rhombohedral Cu₇La₆Sb₈(112̄0) surface (R3, no. 146) by r2SCAN meta-GGA => surface formation energy 0.9 J m-2
monoclinic Mn₈Sb₁₅AsO₃₃ (Pm, no. 6) by r2SCAN+U => mean atomic volume 16 A^3/atom
orthorhombic Au₄BaCs₂ (Immm, no. 71) by r2SCAN meta-GGA => volumetric mass density 8.16 g/cm^3, cohesive energy 2.94 eV per atom, DOS(EF) 0.408 per eV per atom
rhombohedral Ti₃Si₂N₆(0001) surface (R3̄m, no. 166) by RPBE => ΔE_ads(H₂O) at the RPBE level -0.07 eV
monoclinic Sr₂CdGe₃P₆O₂₄ (C2/c, no. 15) by r2SCANh => calculated VBM–CBM gap 5.3 eV
monoclinic Rh₃Tm₂Ge₅(021) surface (C2/c, no. 15) by r2SCAN meta-GGA => surface formation energy 1.2 J m-2
Ca4Ta2O9 (P-3c1) by G0W0 with spin-orbit coupling => calculated VBM–CBM gap 7.0 eV
orthorhombic RuY₂Si(001) surface (Amm2, no. 38) by r2SCAN meta-GGA => surface formation energy 1.0 J m-2
triclinic Nb₄Zr₄AgLi₁₁Te₈O₄₈ (P1, no. 1) by r2SCANh => calculated VBM–CBM gap 3.0 eV
orthorhombic NiFeNb₂Si₂ (Pmc2₁, no. 26) by r2SCAN meta-GGA => K0 196 GPa
monoclinic BiGeSe₂I (C2/m, no. 12) by HSE06 hybrid DFT => calculated Eg^dir 1.43 eV
monoclinic Co₄Ge₃As (Pm, no. 6) by r2SCAN meta-GGA => formation energy -0.1 eV per atom
cubic GaNiSi (F4̄3m, no. 216) by r2SCAN meta-GGA => magnetic moment 0.0 Bohr magnetons per atom
tetragonal ordered Sn₀.₂₅Ge₀.₅Si₀.₂₅ (I4̄2d, no. 122) by HSE06 hybrid DFT => mean atomic volume 25 A^3/atom
triclinic Ga₃ScO₆(100) surface (P1̄, no. 2) by r2SCAN meta-GGA => surface formation energy 0.6 J m-2
Y9Co8Al7 (Pm), (102) surface by r2SCAN meta-GGA => surface formation energy 1.1 J m-2
rhombohedral As₂Te₃ by r2SCAN+D4 => modulus of rigidity 21 GPa, Young's modulus of elasticity 51 GPa
tetragonal Y₄Sb₃O (P4/nmm, no. 129) by DFT (PBEsol) => magnetic moment 0.0 Bohr magnetons per atom
tetragonal GaCu₃(112) surface (I4/mmm, no. 139) by r2SCAN meta-GGA (remark: on (112), next to Cu) => H₂ dissociation barrier starting from the gas-phase molecule at the r2SCAN level 0.46 eV, TS energy for H₂ bond scission calculated with the r2SCAN meta-GGA 0.46 eV, H₂ dissociated-state energy with the fragments next to each other (r2SCAN meta-GGA) -0.21 eV
monoclinic Zn₅Pt₂Sr₅ (C2/m, no. 12) by r2SCAN meta-GGA => magnetic moment 0.0 Bohr magnetons per atom
KZr2Se4 (Pnma) by r2SCAN+rVV10 => magnetic moment 0.0 Bohr magnetons per atom
Hg3(BO3)2 (R-3c), F on O's site by the study of a defect in HSE06 (on r2SCAN+rVV10's structures) => HSE06 donor transition level of the dopant below the conduction-band minimum 1.04 eV, EA − E_VBM of the defect (HSE06) 2.85 eV, HSE06 trap depth of the deepest defect level, relative to the nearest band edge 1.04 eV
cubic InYb₃O(100) surface (Pm3̄m, no. 221) by r2SCAN meta-GGA (remark: on the YbIn side of (100), next to In and Yb) => r²SCAN barrier height ΔE‡ for dissociating adsorbed N₂ 0.49 eV, N₂ dissociated-state energy with the fragments next to each other (r2SCAN meta-GGA) -3.01 eV
trigonal GeSe₂O₈ (P3̄, no. 147) by r2SCAN+rVV10 => electron effective mass 0.53 m_0
BeB2ON2 (Cmc21) by r2SCAN meta-GGA => magnetic moment 0.0 Bohr magnetons per atom
orthorhombic Ta₃TiSi₂(011) surface (F222, no. 22) by r2SCAN meta-GGA => vacuum work function 3.9 eV
tetragonal SrTl₄Te₃ (I4/mcm, no. 140) by r2SCAN+rVV10 => volumetric mass density 8.08 g/cm^3, energy above the convex hull of competing phases 4 meV/atom, cohesive energy 3.12 eV per atom
monoclinic CaSi₄O₉ (C2/m, no. 12) by HSE06 hybrid DFT => calculated VBM–CBM gap 6.4 eV
tetragonal SnScBiO₆ (P4₂nm, no. 102) by an optimally tuned hybrid (PBE-based) => short-range HFX fraction αSR (tuned) 22.5 %, Wannier function spread (tuning orbital) 0.94 Å²
K2Si4O9 (P63/m) by G0W0@r2SCAN => calculated G₀W₀ gap 8.34 eV
cubic Ga₂Yb₃Si₃O₁₂ (Ia3̄d, no. 230) by r2SCAN meta-GGA (remark: the magnetic order is undecided) => magnetic moment 0.0 Bohr magnetons per atom
triclinic GeNb₇S₁₆ (P1̄, no. 2) by r2SCAN+rVV10 => formation energy -1.1 eV per atom